DFT results

Crystal  Symmetry  Case  Theory  Result  expt.
orthorhombic TiGe  Cmcm, orthorhombic  element: Ge  PBEsol, harmonic  lowest optical phonon at Γ (negative if imaginary) by PBEsol 105 cm⁻¹; highest phonon at Γ without the LO shift by PBEsol 304 cm⁻¹; lowest phonon among the waves that double the cell (negative if imaginary) by PBEsol 71 cm⁻¹; most imaginary phonon (negative, or 0 if there is none) by PBEsol 0 cm⁻¹; top of the phonon spectrum by PBEsol 312 cm⁻¹; mean phonon frequency by PBEsol 211 cm⁻¹  -
orthorhombic Ra$_2$SrCl$_6$  Immm, orthorhombic  -  PBEsol, harmonic  lowest optical phonon at Γ (negative if imaginary) by PBEsol 47 cm⁻¹; highest phonon at Γ without the LO shift by PBEsol 186 cm⁻¹; lowest phonon among the waves that double the cell (negative if imaginary) by PBEsol 30 cm⁻¹; most imaginary phonon (negative, or 0 if there is none) by PBEsol 0 cm⁻¹; top of the phonon spectrum by PBEsol 202 cm⁻¹; mean phonon frequency by PBEsol 118 cm⁻¹  -
LaRu2Ga2C  P4/mmm  at: A  PBEsol, harmonic  lowest optical phonon at Γ (negative if imaginary) by PBEsol 118 cm⁻¹; highest phonon at Γ without the LO shift by PBEsol 492 cm⁻¹; lowest phonon among the waves that double the cell (negative if imaginary) by PBEsol -51 cm⁻¹; most imaginary phonon (negative, or 0 if there is none) by PBEsol -51 cm⁻¹; top of the phonon spectrum by PBEsol 709 cm⁻¹; lowest phonon at A (negative if imaginary) by PBEsol -51 cm⁻¹  -
NbBeB  I41md  -  PBEsol, harmonic  lowest optical phonon at Γ (negative if imaginary) by PBEsol 224 cm⁻¹; highest phonon at Γ without the LO shift by PBEsol 842 cm⁻¹; lowest phonon among the waves that double the cell (negative if imaginary) by PBEsol 149 cm⁻¹; most imaginary phonon (negative, or 0 if there is none) by PBEsol 0 cm⁻¹; top of the phonon spectrum by PBEsol 860 cm⁻¹; mean phonon frequency by PBEsol 491 cm⁻¹  -
hexagonal HfAuGa  P$\bar{6}$m2, hexagonal  element: Au  PBEsol, harmonic  lowest optical phonon at Γ (negative if imaginary) by PBEsol 84 cm⁻¹; highest phonon at Γ without the LO shift by PBEsol 228 cm⁻¹; lowest phonon among the waves that double the cell (negative if imaginary) by PBEsol 54 cm⁻¹; most imaginary phonon (negative, or 0 if there is none) by PBEsol 0 cm⁻¹; top of the phonon spectrum by PBEsol 241 cm⁻¹; mean phonon frequency by PBEsol 131 cm⁻¹  -
monoclinic La$_3$B$_2$N$_3$  P2/m, monoclinic  -  PBEsol, harmonic  lowest optical phonon at Γ (negative if imaginary) by PBEsol 78 cm⁻¹; highest phonon at Γ without the LO shift by PBEsol 1250 cm⁻¹; lowest phonon among the waves that double the cell (negative if imaginary) by PBEsol 40 cm⁻¹; most imaginary phonon (negative, or 0 if there is none) by PBEsol 0 cm⁻¹; top of the phonon spectrum by PBEsol 1250 cm⁻¹; mean phonon frequency by PBEsol 397 cm⁻¹  -
B2 HfOs  -  -  PBEsol, harmonic  lowest optical phonon at Γ (negative if imaginary) by PBEsol 157 cm⁻¹; highest phonon at Γ without the LO shift by PBEsol 157 cm⁻¹; lowest phonon among the waves that double the cell (negative if imaginary) by PBEsol 106 cm⁻¹; most imaginary phonon (negative, or 0 if there is none) by PBEsol 0 cm⁻¹; top of the phonon spectrum by PBEsol 219 cm⁻¹; mean phonon frequency by PBEsol 145 cm⁻¹  -
rock-salt ZrC  Fm-3m  -  PBEsol, harmonic  lowest optical phonon at Γ (negative if imaginary) by PBEsol 441 cm⁻¹; highest phonon at Γ without the LO shift by PBEsol 441 cm⁻¹; lowest phonon among the waves that double the cell (negative if imaginary) by PBEsol 190 cm⁻¹; most imaginary phonon (negative, or 0 if there is none) by PBEsol 0 cm⁻¹; top of the phonon spectrum by PBEsol 665 cm⁻¹; mean phonon frequency by PBEsol 378 cm⁻¹  zone-centre TO phonon 13 THz (zone-centre optical mode, TO and LO not distinguished)
rock salt YTe  Fm$\bar{3}$m, cubic  at: X  PBEsol, harmonic  lowest optical phonon at Γ (negative if imaginary) by PBEsol 177 cm⁻¹; highest phonon at Γ without the LO shift by PBEsol 177 cm⁻¹; lowest phonon among the waves that double the cell (negative if imaginary) by PBEsol -23 cm⁻¹; most imaginary phonon (negative, or 0 if there is none) by PBEsol -23 cm⁻¹; top of the phonon spectrum by PBEsol 178 cm⁻¹; lowest phonon at X (negative if imaginary) by PBEsol -23 cm⁻¹  -
hexagonal NaFe$_2$Al$_6$Si$_3$  P6/mmm, hexagonal  element: Si  PBEsol, harmonic  lowest optical phonon at Γ (negative if imaginary) by PBEsol 98 cm⁻¹; highest phonon at Γ without the LO shift by PBEsol 493 cm⁻¹; lowest phonon among the waves that double the cell (negative if imaginary) by PBEsol 76 cm⁻¹; most imaginary phonon (negative, or 0 if there is none) by PBEsol 0 cm⁻¹; top of the phonon spectrum by PBEsol 504 cm⁻¹; mean phonon frequency by PBEsol 253 cm⁻¹  -
tetragonal ThRuSn  P4/nmm, tetragonal  element: Sn  PBEsol, harmonic  lowest optical phonon at Γ (negative if imaginary) by PBEsol 67 cm⁻¹; highest phonon at Γ without the LO shift by PBEsol 195 cm⁻¹; lowest phonon among the waves that double the cell (negative if imaginary) by PBEsol 17 cm⁻¹; most imaginary phonon (negative, or 0 if there is none) by PBEsol 0 cm⁻¹; top of the phonon spectrum by PBEsol 203 cm⁻¹; mean phonon frequency by PBEsol 130 cm⁻¹  -
orthorhombic KLa$_2$CuTeS$_3$  Cmcm, orthorhombic  element: K  PBEsol, harmonic  lowest optical phonon at Γ (negative if imaginary) by PBEsol 31 cm⁻¹; highest phonon at Γ without the LO shift by PBEsol 326 cm⁻¹; lowest phonon among the waves that double the cell (negative if imaginary) by PBEsol 21 cm⁻¹; most imaginary phonon (negative, or 0 if there is none) by PBEsol 0 cm⁻¹; top of the phonon spectrum by PBEsol 334 cm⁻¹; mean phonon frequency by PBEsol 143 cm⁻¹  -
cubic Ta$_2$WRu  Fm$\bar{3}$m, cubic  -  PBEsol, harmonic  lowest optical phonon at Γ (negative if imaginary) by PBEsol 165 cm⁻¹; highest phonon at Γ without the LO shift by PBEsol 209 cm⁻¹; lowest phonon among the waves that double the cell (negative if imaginary) by PBEsol 107 cm⁻¹; most imaginary phonon (negative, or 0 if there is none) by PBEsol 0 cm⁻¹; top of the phonon spectrum by PBEsol 220 cm⁻¹; mean phonon frequency by PBEsol 162 cm⁻¹  -